Computed values

Crystal & Symmetry & System & Method & Remark & Result \\
\hline
SrPd₅(0001) (P6/mmm) grown on Ru(0001) (P6₃/mmc) & - & - & r2SCAN+rVV10 & - & separation work 4.26 J/m²; shortest interatomic distance across the interface 2.69 Å; contact potential difference Φ(SrPd₅) − Φ(Ru) -0.0423 eV \\
1L-CaFI/1L-PtSe₂ & - & - & r2SCAN+rVV10 with HSE06 band edges & this method failed a lab check: barrier for holes & valence band discontinuity ΔEv (positive if higher in PtSe₂) 1.24 eV \\
Fe3Si & Fm-3m & (111) surface & r²SCAN & - & surface energy γ 2.4 J/m² \\
InₓGa₁₋ₓAs (x = 0.25)/Al₀.₁₈₇₅Ga₀.₈₁₂₅As₀.₆₂₅P₀.₃₇₅ interface on a (001) GaAs substrate & - & - & HSE06 with spin–orbit coupling & - & conduction band discontinuity ΔEc (positive if higher in Al₀.₁₈₇₅Ga₀.₈₁₂₅As₀.₆₂₅P₀.₃₇₅) 0.546 eV; valence band discontinuity ΔEv (positive if higher in In₀.₂₅Ga₀.₇₅As) 0.324 eV; computed band gap Eg of In₀.₂₅Ga₀.₇₅As 0.950 eV; computed band gap Eg of Al₀.₁₈₇₅Ga₀.₈₁₂₅As₀.₆₂₅P₀.₃₇₅ 1.82 eV \\